Computed values

crystal	space group	system	functional	remark	result
TlSiP	R3m, rhombohedral	-	HSE	-	mean electron mass 0.05 electron masses
BaCaTi₂O₆	Amm2, orthorhombic	under biaxial strain of -3% in the (010) plane	MACE-MPA-0 (machine-learned potential)	-	energy relative to the unstrained cell 22.23 meV/atom; mean in-plane stress, positive in tension -10.09 GPa
Nd₂MnIr₄As₃	P-4m2, tetragonal	-	HSE	-	net moment 1.1 μB per atom
Ca₂Ti₂As₂OCl₂	I4/mmm, tetragonal	under biaxial strain of -0.75% in the (001) plane	HSE	-	largest spin moment on one atom 0.768 μB
Sn₄TeS₇	P3m1, trigonal	under biaxial strain of +1.5% in the (0001) plane	HSE06+D3(BJ)	-	calculated band gap 1.6 eV
NbIr₂Co	Amm2, orthorhombic	-	HSE	-	energy of formation -0.4 eV per atom
Ga₅Al₃N₈	R3m, rhombohedral	-	GGA-PBEsol	-	calculated band gap 2.1 eV
H₄MnAs₃NS₆	R3, rhombohedral	under biaxial strain of +0.75% in the (0001) plane	GGA-PBEsol	doubtful	mean electron mass 0.89 electron masses
Hg₃AsI₃	Pm, monoclinic	-	GGA-PBEsol	doubtful: the gap is so narrow that the bands may be inverted	hole mass (harmonic mean over directions) 0.065 m_e
SnGe₄Pb₇	P3m1, trigonal	-	optB86b-vdW	-	density of states within about 0.4 eV of the Fermi level 0.557 states/eV per atom
TiSe₂	P6₃/mmc, hexagonal	-	rev-vdW-DF2	-	density of states within about 0.2 eV of the Fermi level 0.408 states/eV per atom; shear modulus (Hill average) 16.46 GPa; Young's modulus (Hill average) 43.48 GPa; energy relative to the octahedral (1T) structure 130.1 meV/atom; Poisson's ratio (Hill average) 0.321
Al₄GaSb₅	I-4, tetragonal	-	PET-MAD-S 1.6 (machine-learned potential)	-	shear modulus (Hill average) 26.39 GPa; Young's modulus (Hill average) 67.41 GPa; elastic constant C11 80.36 GPa; elastic constant C12 32.34 GPa; elastic constant C13 38.81 GPa; elastic constant C33 73.44 GPa